transition-state theory on r2SCAN+rVV10 predicts that the reaction Si-H* + Hf(OMe)4 → Si-Hf(OMe)3* + MeOH (ligand exchange on a hydrogen-ended surface) on Si(100)-(2×1):H, one H per surface dimer atom (1.18 nm² simulation cell) (remark: not checked against measurements; the products lie above the transition state) has a log10 of the rate coefficient in s⁻¹ for crossing the barrier out of the adsorbed state at 100 °C of -1.5, a log10 of the rate coefficient in s⁻¹ for crossing the barrier out of the adsorbed state at 200 °C of 1.5, a log10 of the rate coefficient in s⁻¹ for crossing the barrier out of the adsorbed state at 300 °C of 3.5 and a log10 of the rate coefficient in s⁻¹ for crossing the barrier out of the adsorbed state at 400 °C of 4.9. transition-state theory on HSE06-D3(BJ)//r2SCAN+rVV10 predicts that the reaction Cl* + H* → HCl(g) (recombinative desorption) at neighbouring atoms of two dimers in one row (Ge-Cl and Ge-H) on otherwise clean Si(001)-2×1 (2.36 nm² cell) (remark: r2SCAN+rVV10 missed its lab check on barriers; a state with two lone dangling bonds may have a lower, spin-polarized form; the products lie above the transition state) has a log10(k/s⁻¹) at 400 °C of 3.1, a log10(k/s⁻¹) at 600 °C of 5.3, a log10(k/s⁻¹) at 800 °C of 6.8 and a log10(k/s⁻¹) at 1000 °C of 7.8. transition-state theory on HSE06-D3(BJ)//r2SCAN+rVV10 gives the reaction O-Sn(NMe2)3* + H2O + H2O → O-Sn(NMe2)2(OH)* + HNMe2 + H2O (co-reactant's ligand exchange; following O-H* + Sn(NMe2)4 → O-Sn(NMe2)3* + HNMe2; the grafted Sn is bonded to one O of the surface) on α-cristobalite SiO2(101) with 4.9 single silanols per nm² (1.63 nm² cell) (remark: r2SCAN+rVV10 missed its lab check on barriers; the products lie above the transition state) a log10 of the rate coefficient in s⁻¹ for crossing the barrier out of the adsorbed state at 100 °C of 8.9, a log10 of the rate coefficient in s⁻¹ for crossing the barrier out of the adsorbed state at 200 °C of 9.4, a log10 of the rate coefficient in s⁻¹ for crossing the barrier out of the adsorbed state at 300 °C of 9.8 and a log10 of the rate coefficient in s⁻¹ for crossing the barrier out of the adsorbed state at 400 °C of 10.1.